At the GFN1-xTB (tight binding) level, W2S3Se (Cm) (P = 2 GPa) shows a volume of 16.8 Å³/atom.
According to DFT-PBE, Au3NbSe4 (P-43m) has a volume of 28.7 Å³/atom.